DFT results

[DFT-PBEsol] AlSiY(101̄0) surface [#189], 18.1 Å thick: mean density of states in a window of roughly ±0.2 eV centred on E_F = 0.510 states/eV per atom
[r2SCAN+rVV10] ordered YAs₀.₂Sb₀.₈(110) surface [#139], 12.1 Å thick: surface energy γ = 0.74 J/m²
[DFT (LDA)] K2MoCl4Br2 [C2/m]: mean density of states in a window of roughly ±0.4 eV centred on E_F = 0.421 states/eV per atom, spin polarization near the Fermi level = 98.42 %, maximum spin magnetic moment on a single atom = 1.809 μ_B
[DFT-r2SCAN] Cd₃MgSe₄Te₂Zn₂ [#8]: harmonic mean of the directional hole effective masses = 0.347 mₑ, formation energy referenced to the Cm phases of MgCd₃Zn₂Se₆ and MgCd₃Zn₂Te₆ = 14.26 meV/atom